Simulation summary

At the DFT-PBEsol level, HfGeSe (P4/nmm) shows a GH of 79.48 GPa, a Hill-averaged Young's modulus of 196.2 GPa, an elastic stiffness c11 of 210.4 GPa, an elastic stiffness c12 of 83.27 GPa, an elastic stiffness c13 of 79.19 GPa and an elastic stiffness c33 of 204.3 GPa.
According to DFT (r2SCAN), Sc6Co2NiPt3 (I4mm) (remark: doubtful) has a GH of 59.02 GPa, a Hill-averaged Young's modulus of 153.3 GPa, an ω_max(Γ) of the simulation cell of 290.1 1/cm, a formation energy referenced to the P4/mmm phases of Sc3CoNi2 and Sc3CoPt2 of -5.211 meV per atom, a Voigt-Reuss-Hill Poisson ratio ν_VRH of 0.299 and a speed of sound (longitudinal, polycrystalline) of 4.915 km/s.
According to DFT-PBEsol, Cd4SSe2Te (R3m) has a GH of 15.00 GPa, a Hill-averaged Young's modulus of 40.92 GPa, an elastic stiffness c11 of 74.37 GPa, an elastic stiffness c12 of 39.78 GPa, an elastic stiffness c13 of 35.56 GPa and an elastic stiffness c33 of 80.84 GPa.
At the DFT-PBEsol level, Li9Bi2Sb (Immm) shows a GH of 24.66 GPa, a Hill-averaged Young's modulus of 58.54 GPa, an ω_max(Γ) of the simulation cell of 390.2 1/cm, a formation energy referenced to the Fm-3m phases of Li3Sb and Li3Bi of 1.159 meV per atom, a Voigt-Reuss-Hill Poisson ratio ν_VRH of 0.187 and a speed of sound (longitudinal, polycrystalline) of 3.711 km/s.
At the PET-OMAD-S+D3(BJ) (machine-learned potential) level, CsKLi2Te2 (P-3m1) shows a GH of 15.56 GPa, a Hill-averaged Young's modulus of 37.66 GPa, an elastic stiffness c11 of 46.22 GPa, an elastic stiffness c12 of 8.81 GPa, an elastic stiffness c13 of 14.48 GPa and an elastic stiffness c33 of 29.24 GPa.
According to MACE-MPA-0 (machine-learned potential), Zn3Al2S5Se (R3) has a GH of 25.65 GPa, a Hill-averaged Young's modulus of 65.70 GPa, an elastic stiffness c11 of 81.45 GPa, an elastic stiffness c12 of 34.44 GPa, an elastic stiffness c13 of 28.01 GPa and an elastic stiffness c33 of 106.9 GPa.
At the MACE-MPA-0 (machine-learned potential) level, MgBiO3 (R-3) shows a GH of 60.85 GPa, a Hill-averaged Young's modulus of 157.3 GPa, an elastic stiffness c11 of 218.1 GPa, an elastic stiffness c12 of 89.37 GPa, an elastic stiffness c13 of 82.17 GPa and an elastic stiffness c33 of 196.5 GPa.
At the DFT-PBEsol level, AgInCl4 (I-4) shows a GH of 2.14 GPa, a Hill-averaged Young's modulus of 5.46 GPa, an elastic stiffness c11 of 5.07 GPa, an elastic stiffness c12 of 2.39 GPa and an elastic stiffness c13 of 4.69 GPa.
At the PET-OMat-S (machine-learned potential) level, TiVB4 (Immm) shows a GH of 244.8 GPa, a Hill-averaged Young's modulus of 563.0 GPa, a Voigt-Reuss-Hill Poisson ratio ν_VRH of 0.150, a speed of sound (longitudinal, polycrystalline) of 11.13 km/s, a polycrystalline shear wave velocity of 7.146 km/s and a Debye characteristic temperature from elastic data of 1159 K.
According to SevenNet-0 (machine-learned potential), ordered Cu3Sn0.5Ge0.5 (P-6m2) has a GH of 20.58 GPa, a Hill-averaged Young's modulus of 58.31 GPa, an elastic stiffness c11 of 135.8 GPa, an elastic stiffness c12 of 99.21 GPa, an elastic stiffness c13 of 104.4 GPa and an elastic stiffness c33 of 168.5 GPa.
According to SevenNet-l3i5 (machine-learned potential), AlAsS3Se (P1) has a GH of 8.85 GPa, a Hill-averaged Young's modulus of 21.12 GPa, a Voigt-Reuss-Hill Poisson ratio ν_VRH of 0.194, a speed of sound (longitudinal, polycrystalline) of 2.816 km/s, a polycrystalline shear wave velocity of 1.736 km/s and a Debye characteristic temperature from elastic data of 192.2 K.
According to MACE-MPA-0 (machine-learned potential), AuBiOTe (Cmme) has a GH of 15.11 GPa, a Hill-averaged Young's modulus of 42.19 GPa, a Voigt-Reuss-Hill Poisson ratio ν_VRH of 0.396, a speed of sound (longitudinal, polycrystalline) of 2.923 km/s, a polycrystalline shear wave velocity of 1.214 km/s and a Debye characteristic temperature from elastic data of 145.4 K.
At the PET-OMAD-S (machine-learned potential) level, AgCu2AsTe4 (I-42m) shows a GH of 15.15 GPa, a Hill-averaged Young's modulus of 41.52 GPa, an elastic stiffness c11 of 66.91 GPa, an elastic stiffness c12 of 49.53 GPa, an elastic stiffness c13 of 46.05 GPa and an elastic stiffness c33 of 62.96 GPa.
At the DFT-PBEsol level, Ba2PdH4 (I4/mmm) shows a GH of 12.14 GPa, a Hill-averaged Young's modulus of 32.57 GPa, an elastic stiffness c11 of 68.05 GPa, an elastic stiffness c12 of 19.12 GPa and an elastic stiffness c13 of 20.59 GPa.
At the SevenNet-l3i5 (machine-learned potential) level, Mg2NiN2 (Fmmm) shows a GH of 44.71 GPa, a Hill-averaged Young's modulus of 117.0 GPa, an ω_max(Γ) of the simulation cell of 706.2 1/cm, a Voigt-Reuss-Hill Poisson ratio ν_VRH of 0.308, a speed of sound (longitudinal, polycrystalline) of 6.453 km/s and a polycrystalline shear wave velocity of 3.398 km/s.
According to BEEF-vdW, zinc metasilicate (P-1) has a GH of 29.70 GPa, a Hill-averaged Young's modulus of 78.14 GPa, a Voigt-Reuss-Hill Poisson ratio ν_VRH of 0.315, a speed of sound (longitudinal, polycrystalline) of 5.520 km/s and a polycrystalline shear wave velocity of 2.867 km/s.
According to PET-OMat-S (machine-learned potential), BaAu2As2 (P21/m) has a GH of 22.71 GPa, a Hill-averaged Young's modulus of 61.31 GPa, a Voigt-Reuss-Hill Poisson ratio ν_VRH of 0.350, a speed of sound (longitudinal, polycrystalline) of 3.217 km/s, a polycrystalline shear wave velocity of 1.546 km/s and a Debye characteristic temperature from elastic data of 179.9 K.
At the DFT-PBEsol level, ZrW2Si6 (C222) shows a GH of 143.2 GPa, a Hill-averaged Young's modulus of 345.7 GPa, a Voigt-Reuss-Hill Poisson ratio ν_VRH of 0.207, a speed of sound (longitudinal, polycrystalline) of 6.886 km/s, a polycrystalline shear wave velocity of 4.186 km/s and a Debye characteristic temperature from elastic data of 569.1 K.
At the PET-OMat-S (machine-learned potential) level, Pt3CuAl2 (P3m1) shows a GH of 23.15 GPa, a Hill-averaged Young's modulus of 66.19 GPa, an elastic stiffness c11 of 200.3 GPa, an elastic stiffness c12 of 131.9 GPa, an elastic stiffness c13 of 118.2 GPa and an elastic stiffness c33 of 279.2 GPa.
According to PET-MAD-S 1.6 (machine-learned potential), Ta8Pd (I4/mmm) has a GH of 58.03 GPa, a Hill-averaged Young's modulus of 155.1 GPa, an elastic stiffness c11 of 215.0 GPa, an elastic stiffness c12 of 127.3 GPa, an elastic stiffness c13 of 133.1 GPa and an elastic stiffness c33 of 208.9 GPa.
According to PET-MAD-S 1.6 (machine-learned potential), In2GaAsBi2 (I-4m2) has a GH of 21.58 GPa, a Hill-averaged Young's modulus of 55.45 GPa, an elastic stiffness c11 of 74.14 GPa, an elastic stiffness c12 of 20.49 GPa, an elastic stiffness c13 of 33.96 GPa and an elastic stiffness c33 of 61.15 GPa.
At the hybrid DFT (HSE06) level, CsKIn2Pb2 (P4mm) shows a GH of 7.15 GPa, a Hill-averaged Young's modulus of 18.19 GPa, an elastic stiffness c11 of 31.88 GPa, an elastic stiffness c12 of 16.60 GPa, an elastic stiffness c13 of 7.13 GPa and an elastic stiffness c33 of 12.44 GPa.
According to SevenNet-l3i5 (machine-learned potential), RhPt2Al4 (R-3m) has a GH of 38.89 GPa, a Hill-averaged Young's modulus of 108.1 GPa, an elastic stiffness c11 of 229.9 GPa, an elastic stiffness c12 of 143.7 GPa, an elastic stiffness c13 of 121.4 GPa and an elastic stiffness c33 of 234.1 GPa.
According to SevenNet-l3i5 (machine-learned potential), Ba2CrTeO6 (Fm-3m) has a GH of 73.23 GPa, a Hill-averaged Young's modulus of 179.9 GPa, a Voigt-Reuss-Hill Poisson ratio ν_VRH of 0.228, a speed of sound (longitudinal, polycrystalline) of 5.655 km/s, a polycrystalline shear wave velocity of 3.356 km/s and a Debye characteristic temperature from elastic data of 458.5 K.